First-principles data

formula; system; functional; remark; smallest bond length d(Pt–Pt) [Å]; maximum bond distance r_max(Pt–Pt) [Å]; Pt–C bond length to the adsorbate [Å]
clean (111) surface of platinum; "surface Pt atom (bonded to 9 Pt, and to C of the adsorbate; 0.1 Å above the adsorbate-free surface's top heavy atom; one of 3 alike) beside the adsorbed product of the step Ru(dmbd)(CO)3 → Ru(dmbd)(CO)2* + CO* (dmbd = 2,3-dimethylbutadiene), 0.94 nm⁻² coverage"; r2SCAN+rVV10; "the program warned about the relaxation's electronic state; the product may have lower forms"; 2.73; 2.90; 2.07